Task: estimate the harmonic transition-state theory on RPBE//rev-vdW-DF2 result for the reaction AlH(N(CH3)3)* → Al(N(CH3)3)* + H* on Ru(0001).
Answer: log10 of the forward rate constant in s⁻¹ (200 °C) 12.8, log10 of the forward rate constant in s⁻¹ (300 °C) 13.0, log10 of the forward rate constant in s⁻¹ (400 °C) 13.1 and log10 of the backward rate constant in s⁻¹ (300 °C, per site at unit coverages) 12.3